First-principles data

Task: estimate the DFT (r2SCAN) result for CsSiH2 (C2).
Answer: mean electronic relative permittivity 3.163 and long-wavelength refractive index (mean over directions) 1.778

Q: What does DFT (PBEsol) give for IrSbTe (Pca2₁) (remark: doubtful)?
A: The mean electronic relative permittivity is 20.19, the mean lattice thermal conductivity at 300 K is 18.30 W/(m K), the mean lattice thermal conductivity at 300 K with a single isotope of each element is 18.85 W/(m K) and the long-wavelength refractive index (mean over directions) is 4.493.